{"formula": "MoSi2", "sg": "I4/mmm", "case": "Zr on Mo's site", "xc": "PBEsol", "remark": "not checked against measurements", "formation energy relative to the most stable Zr site in the extreme Mo-rich limit, where a native defect has zero formation energy [eV]": 2.66, "formation energy relative to the most stable Zr site in the extreme Si-rich limit, where a native defect has zero formation energy [eV]": 0.00, "relative formation energy of Zr (most stable site = 0) at chemical potentials midway between the two limits [eV]": 0.00}
{"formula": "RuAl", "sg": "Pm-3m", "case": "Zr on Ru's site", "xc": "PBEsol", "remark": "not checked against measurements; may not be converged with the cell's size", "formation energy relative to the most stable Zr site in the extreme Ru-rich limit, where a native defect has zero formation energy [eV]": 2.61, "formation energy relative to the most stable Zr site in the extreme Al-rich limit, where a native defect has zero formation energy [eV]": 0.34, "relative formation energy of Zr (most stable site = 0) at chemical potentials midway between the two limits [eV]": 1.48}
{"formula": "orthorhombic TiSi₂ (titanium disilicide)", "sg": "Fddd", "case": "Zr-for-Si substitution (ZrSi), a shortest, b intermediate, c longest", "xc": "RPBE", "remark": "not checked against measurements", "formation energy relative to the most stable Zr site in the extreme Ti-rich limit, where a native defect has zero formation energy [eV]": 0.29, "formation energy relative to the most stable Zr site in the extreme Si-rich limit, where a native defect has zero formation energy [eV]": 5.33, "relative formation energy of Zr (most stable site = 0) at chemical potentials midway between the two limits [eV]": 2.81}